[DFT (PBEsol)] La2Rh3Pt (R-3m): bulk modulus = 158 GPa
[PET-OMat-S (machine-learned potential)] KNaMg2As2 (P4mm): lowest optical phonon at the zone centre (negative if imaginary) = 79.48 cm⁻¹